First-principles data

V_N defect in the interface region of SiO2 on GaN(1-100) (1.8 Å deep in GaN, measured from interface 2, 4-fold coordinated by Ga) was studied in TASK (remark: one site in one model; the defect moves or rebonds away from this site; the same calculation in HSE06 missed its lab check), where its effective correlation energy U_eff at charge state 0 equals -1.18 eV. Within r²SCAN+rVV10, a free-standing (100) film of 6 cation layers cut from rutile (P42/mnm) TiO2 (2×2 cell, with 1 H2O taken up on each face per 54 Å² cell) (remark: this method missed its lab check) is found to have an E_surf (mean of both faces, relative to the crystal and free H2O at 0 K) of 0.77 J/m^2 and a binding energy per adsorbed H2O relative to the pristine film (negative for favorable binding) of -1.317 eV.